Crystal  Symmetry  Case  Theory  Remark  Result
3C-SiC  F-43m  interstitial N, 3C polytype, charge 0, spin 1/2, about C2v symmetry, nucleus: Si with 1 N at 1.70 Å and 3 C at 1.85 to 1.90 Å, 2.52 Å from the atom with the most spin, mean of 2 alike  DD-PBE0 on HSE06 geometries  -  net spin within the atom's Voronoi cell 0.021 electrons
m-hafnium dioxide  -  Cr-on-Hf substitution, charge 0, spin 1, about C1 symmetry, nucleus: Hf with 7 O at 2.05 to 2.26 Å, 3.28 Å from the atom with the most spin  DD-PBE0 on HSE06 geometries  -  net spin within the atom's Voronoi cell 0.004 electrons
alpha-quartz silicon dioxide  No. 154  Pt interstitial, charge +1, spin 1/2, about C2 symmetry, nucleus: Si with 4 O at 1.59 to 1.67 Å, 2.78 Å from the atom with the most spin, mean of 2 alike  DFT-HSE06  -  net spin within the atom's Voronoi cell -0.001 electrons; p-projected spin magnetization within the atom's PAW sphere -0.001 electrons
cubic indium sesquioxide  -  missing In atom, charge +2, spin 3/2, on the In site with 6 O at a mean 2.19 Å, about C2 symmetry, nucleus: In with 6 O at 2.15 to 2.24 Å, 4.79 Å from the atom with the most spin  r²SCAN on HSE06 geometries  a lower, rearranged state exists; the state is in doubt; the ground state is unsure  net spin within the atom's Voronoi cell 0.000 electrons
diamond cubic Si  Fd-3m  In on Si's site next to interstitial Fe, charge 0, spin 3/2, about C2v symmetry, nucleus: Si with 4 Si at 2.34 to 2.36 Å, 4.57 Å from the atom with the most spin, mean of 4 alike  PBEsol on HSE06 geometries  -  net spin within the atom's Voronoi cell 0.017 electrons
sinoite (disilicon dinitride oxide)  -  vacancy–N defect pair (v_O–N_O), charge +2, spin 1/2, about Cs symmetry, nucleus: Si with 1 O at 1.61 Å and 3 N at 1.70 to 1.75 Å, 4.18 Å from the atom with the most spin, mean of 2 alike  DD-PBE0 on HSE06 geometries  -  net spin within the atom's Voronoi cell 0.003 electrons
β-silicon nitride  -  P–O defect pair (P_Si–O_N), charge -1, spin 1/2, on the N site with 3 Si at a mean 1.73 Å, about C1 symmetry, nucleus: Si with 4 N at 1.73 to 1.76 Å, 2.99 Å from the atom with the most spin  PBEsol on HSE06 geometries  this charge is never the stable one  net spin within the atom's Voronoi cell 0.009 electrons
InGaZnO4 (IGZO)  No. 10  vacancy–Sn defect pair (v_Zn–Sn_Ga), Ga and Zn ordered in rows, charge 0, spin 1/2, about C1 symmetry, nucleus: Sn with 5 O at 1.95 to 2.05 Å, part of the defect, 4.84 Å from the atom with the most spin  DD-PBE0 on HSE06 geometries  this charge is never the stable one  net spin within the atom's Voronoi cell 0.000 electrons